[PBEsol] WVO4 (space group Cmmm): magnetic moment per atom = 0.34 μB/atom